First-principles data

Task: estimate the r2SCAN result for an In atom (bonded to 4 O; to 5 O without the defect; 2.42 Å from the defect) at an O vacancy (charge +2; the missing O was bonded to 1 In, 1 Ga and 1 Zn; nearest metals In at 2.4 Å, Zn at 2.5 Å, Ga at 3.0 Å, Ga at 3.4 Å and Zn at 3.8 Å) in amorphous InGaZnO4 of low density (4.75 g/cm³) (remark: not checked against measurements; a learned potential made the glass; includes a lasting rearrangement of the glass; without the cell's charged background, about 0.2 eV higher per unit of positive charge; with the core hole its sign may differ).
Answer: initial-state In 1s binding-energy shift (relative to its element's mean in the defect-free film) 0.39 eV and initial-state In 1s binding-energy shift (relative to the same atom without the defect) 0.29 eV

Q: What does r²SCAN-D4//ωB97X-D3(BJ) give for dissociative ionization of gaseous Mo(CO)(NO) by electron impact to give Mo(NO) + CO⁺ + 2 e⁻ (remark: not checked against measurements; a ground state's spin is unsure)?
A: The thermochemical threshold energy at 0 K is 15.28 eV.

Task: estimate the rev-vdW-DF2 result for the (Cp)* → CHCHCHCHCH* step on the Ru(0001) surface.
Answer: C-C distance in the transition state (breaking bond) 1.97 Å, magnitude of the transition state's imaginary frequency (rigid slab) 476 cm-1, net Bader charge on the adsorbate in the transition state -0.58 e and zero-point correction to the forward barrier -0.08 eV

Q: What does a collision-limit estimate on CCSD(T)//PBE0-D3(BJ) give for the gas-phase reaction CH2Cl2 → CHCl2 + H (remark: not checked against measurements)?
A: The log10 of an upper bound on the high-pressure rate constant in s⁻¹ (200 °C) is -27.3, the log10 of an upper bound on the high-pressure rate constant in s⁻¹ (300 °C) is -19.6 and the log10 of an upper bound on the high-pressure rate constant in s⁻¹ (400 °C) is -14.1.

Task: estimate the r2SCAN result for an O atom (neighbours Ga at 1.83 Å (which has 4 O), Ga at 1.87 Å (4 O), Ga at 2.02 Å (6 O); 2.6 Å from the defect) at interstitial H (charge 0; as unbonded H; nearest metals Ga at 2.6 Å, Ga at 2.9 Å, Ga at 2.9 Å, Ga at 2.9 Å and Ga at 3.0 Å) in amorphous form of Ga₂O₃ (remark: a learned potential made the glass; the structure isn't a minimum in HSE06; this form is never the stable one in HSE06).
Answer: isotropic ¹⁷O hyperfine coupling -12.3 MHz, principal ¹⁷O hyperfine value (smallest in size) -5.3 MHz, principal ¹⁷O hyperfine value (middle in size) -5.5 MHz and principal ¹⁷O hyperfine value (largest in size) -26.1 MHz

Q: What does PW6B95-D3(BJ)//ωB97X-D3(BJ) give for the protolytic elimination of CH₃CHCH₂ from Rh(CH₂CHCH₂)₃ + HCOOH to form Rh(CH₂CHCH₂)₂(HCOO) in the gas phase (remark: the same calculation in ωB97M-V missed its lab check on transition metals' reaction enthalpies)?
A: The reaction enthalpy at 298 K is -44.6 kJ/mol.

Q: What does RPBE//rev-vdW-DF2 give for the reaction Sc(acac)3* → Sc(acac)2* + acac* on Al/Sc-terminated Al3Sc(111) (acac: acetylacetonate) (remark: DFT didn't follow the whole path; the reactant is unbound in this method, so this means little)?
A: The activation barrier from the adsorbed reactant is 0.24 eV.

Task: estimate the r²SCAN with HSE06 band edges result for vanadium (V, which isn't a vacancy) on Hf's site in monoclinic HfO2 (P21/c) (remark: this method missed its lab check).
Answer: highest stable charge 1 e and lowest stable charge -2 e

Q: What does r2SCAN give for the Siᵢ defect in AlN (remark: the spin is unsure; a lower state may be missing)?
A: The unpaired electrons (charge +2) is 0.0, the unpaired electrons (charge -1) is 1, the unpaired electrons (charge -2) is 0.0 and the local moment on the Si atom (charge -1, in its PAW sphere) is 0.20 μB.

Q: What does PBE0-D3(BJ)//ωB97X-D3(BJ) give for the protolytic elimination of HF from SiF₄ + CH₃OH to form SiF₃OCH₃ in the gas phase (remark: the same calculation in ωB97M-V missed its lab check on activation energies)?
A: The activation enthalpy at 298 K (from separated reactants, singlet path) is 71.5 kJ/mol.

Q: What does r²SCAN on HSE06 geometries give for the F_O defect in theta-Al₂O₃ (C2/m, No. 12) (charge 0, spin 1/2, on the O site with 3 Al at a mean 1.79 Å, about Cs symmetry, nucleus: O with 4 Al at 1.80 to 1.99 Å, 1.8 Å from the atom with the most spin, mean of 2 alike) (remark: this charge is never the stable one)?
A: The quadrupole coupling eQVzz/h of ¹⁷O is -0.71 MHz and the net spin on the atom (in its Voronoi cell) is 0.050 electrons.

Task: estimate the a mean-field microkinetic model on r²SCAN+rVV10//rev-vdW-DF2 (worse than guessing on published processes) result for thermal ALD cycle Rh(CH₂CHCH₂)₃/purge/O₂/purge/CH₃OH/purge for Rh growth on Rh(111) (doses: 10 Pa for 2 s then 100 Pa for 10 s then 100 Pa for 10 s, with 5 s purges) (remark: this model missed its lab check; depends on steps whose barriers are unknown; the model has no sink for the precursor's carbon, so any that stays limits growth; the slab's lower magnetic state isn't used; self-limited growth).
Answer: net Rh growth per cycle (300 °C) 1.3 atoms/nm² and net Rh growth per cycle (400 °C) 1.3 atoms/nm²

Task: estimate the r2SCAN result for cubic YRh₃C (Pm3̄m, No. 221) (relaxed using the r2SCAN functional).
Answer: product ρλ of resistivity and mean free path (constant mean free path) 72.3 ×10⁻¹⁶ Ω m²

Q: What does r²SCAN+rVV10 on rev-vdW-DF2 geometries give for an ordered monolayer of the thiol C12H23F3S (R-SH → RS* + H*, R = 12,12,12-trifluorododecyl, H* on a surface anion) on clean Cu₂O(111) surface (molecular coverage 3.23 nm⁻², 1 per periodic cell) (remark: not checked against measurements; a non-stoichiometric surface may be more stable; includes a rearrangement of the surface)?
A: The reaction energy per molecule (from the uncoated surface and the gas, negative if favourable) is -2.83 eV.

Task: estimate the HSE06 on r²SCAN geometries result for an O atom (bonded to 3 In and 1 Ga; 3.65 Å from the defect) at an O vacancy (charge +2; the missing O was bonded to 3 In; nearest metals In at 2.2 Å, In at 2.5 Å, Ga at 2.7 Å, Zn at 2.7 Å and Zn at 2.8 Å) in amorphous phase of In-Ga-Zn-O with 2:1:1 cation stoichiometry (remark: such values missed their lab check; a learned potential made the glass; includes a lasting rearrangement of the glass).
Answer: quadrupole coupling C_Q of ¹⁷O 3.47 MHz

Task: estimate the r²SCAN with a full core hole result for an O atom (of a hydroxyl; neighbours In at 2.15 Å (which has 6 O), In at 2.16 Å (5 O), In at 2.64 Å (6 O); H at 0.970 Å; 0.97 Å from the defect) at interstitial H (charge +1; as a hydroxyl; nearest metals In at 2.5 Å, In at 2.6 Å, In at 2.9 Å, In at 3.2 Å and Zn at 3.2 Å) in amorphous In-Zn oxide (In:Zn = 1:1) (1 eV broadening, energy scale calibrated to ZnO's measured peak) (remark: not checked against measurements; a learned potential made the glass; includes a lasting rearrangement of the glass).
Answer: peak cross-section of the O K-edge absorption (1st of 2 peaks) 1.79 Mb and peak cross-section of the O K-edge absorption (2nd of 2 peaks) 0.71 Mb